First-principles data

## In7PAs3Sb3 in Imm2
PET-OMAD-S (machine-learned potential) results
E_form: -0.12 eV/atom

## ordered TiS1.25Se0.75 in P3m1, P3m1 order with 25% unlike pairs
rev-vdW-DF2 results
remark: doubtful: it includes the strain energy of another functional's geometry
E_form: -1.20 eV/atom